First-principles data

When the neutral V<sub>Se</sub> defect in PtSeTe (space group P3m1) (simulation box of 27 atoms) is calculated with rev-vdW-DF2, the mean radial displacement of the defect's first coordination shell (positive outward) is 0.096 Å and the maximum host-atom displacement is 0.229 Å.

We ran r²SCAN on a sheet of 1T-Sc2CCl2 (space group P-3m1) (3 layers) and found that its E<sub>vac</sub> − E<sub>VBM</sub> is 6.1 eV.

We ran PBE+D3(BJ) on a sheet of TiMo3S6Se2 (space group Cm) (2 layers) and found that its cleavage energy is 0.6 J m⁻².

We ran HSE06@PBE on the (010) surface of GeSi2N4 (space group P21/m) (4.4 Å film) and found that its E<sub>vac</sub> − E<sub>VBM</sub> is 6.8 eV.

When the Nb<sub>Hf</sub> defect in HfZrTiSe<sub>6</sub> (space group P3m1) (substituted fraction x = 1/4) is calculated with PBE+D3(BJ), the energy of substitution is 1.7 eV.

When the CdZn<sub>2</sub>Te<sub>3</sub> (11-20) surface (space group P3m1) (4.3 Å thick film) is calculated with LDA, the average distance from each atom to its closest neighbor is 2.567 Å, the film thickness (nucleus to nucleus) is 2.949 Å and the minimum atomic pair distance r<sub>min</sub> is 2.530 Å.

When the neutral V<sub>Ba</sub> defect in barium calcium tungstate (Ba<sub>2</sub>CaWO<sub>6</sub>) (space group I4/m) (simulation box of 40 atoms) is calculated with GGA-PBEsol, the mean radial displacement of the defect's first coordination shell (positive outward) is 0.140 Å and the maximum host-atom displacement is 0.273 Å.

We ran PBEsol+D3(BJ) on the Cs<sub>2</sub>HF (11-20) surface (space group R-3m) (8.8 Å thick film) and found that its computed energy gap is 2.4 eV.